Computed values

monoclinic hafnium(IV) oxide (No. 14), In dopant on a Hf site complexed with a Zr dopant on a Hf site; HSE06; net spin moment at charge +1 2 μB; net spin moment at charge 0 1 μB; net spin moment at charge -1 0 μB